Computed values

HeLa2P4Ru4 (Pm), NM calculation / r2SCAN / mass per unit volume 6.86 g cm⁻³ / E_coh 5.19 eV atom⁻¹ / DOS at the Fermi level 0.306 per eV per atom
Ba2Ga10Ir2La5Sr (R-3m) / r²SCAN+rVV10 / bulk elastic modulus 47 GPa
ordered CsIn0.5Ga0.5F3 (Fm-3m) / QSGW with the vertex / quasiparticle band gap from QSGW including vertex corrections 7.30 eV / minimum direct band gap from QSGW with vertex corrections 7.63 eV
GeOsSe (Pca21) / r²SCAN+rVV10 / bulk elastic modulus 152 GPa